First-principles data

- Ir(111) (clean surface), Cl atom (bonded to B, and to Ir of the surface; one of 2 alike) of intact adsorbed BCl3, surface coverage 0.98 nm⁻²: r2SCAN ΔSCF on r2SCAN+rVV10 geometries (remark: not checked against measurements; at best metastable, as a reacted form is lower) core-level Cl 2p3/2 binding-energy shift (relative to Cl bonded to B in gaseous BCl3, after adding the adsorbate-free surface's work function) -2.66 eV, initial-state part of the Cl 2p3/2 shift (relative to Cl bonded to B in gaseous BCl3, after adding the adsorbate-free surface's work function) 0.63 eV, final-state (screening) part of the Cl 2p3/2 shift (relative to Cl bonded to B in gaseous BCl3, after adding the adsorbate-free surface's work function) -3.29 eV
- α-cristobalite SiO2(101) with 4.9 single silanols per nm², Cl atom (in Cl3H3HfO4Ta; bonded to Hf; accepting an H bond from O; one of 3 alike) of the adsorbed product of the step Ta-O-H* + HfCl4 → Ta-O-HfCl3* + HCl (earlier: TaCl5 binds at O-H and loses Cl as HCl, then H2O replaces the grafted group's Cl with OH, releasing HCl (four times)), coverage 0.61 per nm²: HSE06 ΔSCF on r2SCAN+rVV10 geometries (remark: not checked against measurements; the product may have lower forms) core-level Cl 2p3/2 binding-energy shift (relative to Cl bonded to Hf in gaseous HfCl4) -1.68 eV
- Mo(110) (clean surface), Cl atom (in Cl3Si; bonded to Si, and to 2 Mo of the surface) of the adsorbed product of the step SiCl4 → SiCl3* + Cl*, surface coverage 0.89 nm⁻²: r2SCAN ΔSCF on r2SCAN+rVV10 geometries (remark: not checked against measurements; the product may have lower forms) core-level Cl 2p3/2 binding-energy shift (relative to Cl bonded to Si in gaseous SiCl4, after adding the adsorbate-free surface's work function) -2.64 eV, initial-state part of the Cl 2p3/2 shift (relative to Cl bonded to Si in gaseous SiCl4, after adding the adsorbate-free surface's work function) 0.58 eV, final-state (screening) part of the Cl 2p3/2 shift (relative to Cl bonded to Si in gaseous SiCl4, after adding the adsorbate-free surface's work function) -3.22 eV
- hydroxylated monoclinic HfO2(-111), with 2.3 terminal OH and 2.3 bridging OH per nm², Cl atom (in Cl5Si2; bonded to Si, and to Hf of the surface; one of 2 alike) of reacted Si2Cl6 (split into Cl5Si2 (on Hf and O) and Cl (on Hf)), coverage 0.76 per nm²: HSE06 ΔSCF on r2SCAN+rVV10 geometries (remark: not checked against measurements; other products may be lower) core-level Cl 2p3/2 binding-energy shift (relative to Cl bonded to Si in gaseous Si2Cl6) -1.61 eV
- clean α-Al2O3(0001), Cl atom (bonded to O of the surface) of reacted Cl2 (split into Cl (on O) and Cl (on Al)), surface coverage 0.73 nm⁻²: r2SCAN ΔSCF on r2SCAN+rVV10 geometries (remark: not checked against measurements; other products may be lower; less sure, as electrons probably drifted into a level that the hole pulls down) core-level Cl 2p3/2 binding-energy shift (relative to Cl bonded to Cl in gaseous Cl2) -2.62 eV, final-state (screening) part of the Cl 2p3/2 shift (relative to Cl bonded to Cl in gaseous Cl2) -2.17 eV
- chlorine-passivated Si(100)-2×1 surface with a single Cl on every dimer atom, Cl atom (in CH3AlCl; bonded to Al) of reacted AlMe2Cl (split into CH3AlCl2 (with Cl from the slab, with no bond to the surface) and CH3 (on Si)), surface coverage 0.85 nm⁻²: r2SCAN ΔSCF on r2SCAN+rVV10 geometries (remark: not checked against measurements; other products may be lower) core-level Cl 2p3/2 binding-energy shift (relative to Cl bonded to Al in gaseous AlMe2Cl) -0.64 eV, initial-state part of the Cl 2p3/2 shift (relative to Cl bonded to Al in gaseous AlMe2Cl) 0.46 eV, final-state (screening) part of the Cl 2p3/2 shift (relative to Cl bonded to Al in gaseous AlMe2Cl) -1.10 eV
- Ru(0001) surface with a 1/4 ML p(2×2) oxygen adlayer in hcp hollow sites, Cl atom (bonded to 3 Ru of the surface) of the adsorbed product of the step HfCl4 → HfCl3* + Cl*, surface coverage 0.99 nm⁻²: r2SCAN ΔSCF on r2SCAN+rVV10 geometries (remark: not checked against measurements; the product may have lower forms) core-level Cl 2p3/2 binding-energy shift (relative to Cl bonded to Hf in gaseous HfCl4, after adding the adsorbate-free surface's work function) -2.45 eV, initial-state part of the Cl 2p3/2 shift (relative to Cl bonded to Hf in gaseous HfCl4, after adding the adsorbate-free surface's work function) 0.70 eV, final-state (screening) part of the Cl 2p3/2 shift (relative to Cl bonded to Hf in gaseous HfCl4, after adding the adsorbate-free surface's work function) -3.15 eV
- bare RuAl(110) surface, Cl atom (in Cl4W; bonded to W, and to Ru of the surface) of reacted WCl6 (split into Cl4W (on Al and Ru) and 2 × Cl (on Al and Ru)), surface coverage 1.00 nm⁻²: PBEsol ΔSCF on r2SCAN+rVV10 geometries (remark: not checked against measurements; other products may be lower) core-level Cl 2p3/2 binding-energy shift (relative to Cl bonded to W in gaseous WCl6, after adding the adsorbate-free surface's work function) -2.04 eV
- β-Si3N4 (0001) surface without adsorbates, Cl atom (bonded to Si, and to Si of the surface; Cl-Si 2.28 Å, Cl-surface Si 2.28 Å) of intact adsorbed SiCl4, surface coverage 0.67 nm⁻²: r2SCAN ΔSCF on r2SCAN+rVV10 geometries (remark: not checked against measurements; the surface is metastable, as it has a lower form; at best metastable, as a reacted form is lower) core-level Cl 2p3/2 binding-energy shift (relative to Cl bonded to Si in gaseous SiCl4) -0.57 eV, initial-state part of the Cl 2p3/2 shift (relative to Cl bonded to Si in gaseous SiCl4) 1.27 eV, final-state (screening) part of the Cl 2p3/2 shift (relative to Cl bonded to Si in gaseous SiCl4) -1.84 eV
- W(110) (clean surface), Cl atom (in Cl3MoO; bonded to Mo, and to 3 W of the surface) of the adsorbed product of the step MoOCl4 → MoOCl3* + Cl*, surface coverage 0.88 nm⁻²: PBEsol ΔSCF on r2SCAN+rVV10 geometries (remark: not checked against measurements; not fully relaxed in its magnetic state; the product may have lower forms) core-level Cl 2p3/2 binding-energy shift (relative to Cl bonded to Mo in gaseous MoOCl4, after adding the adsorbate-free surface's work function) -1.20 eV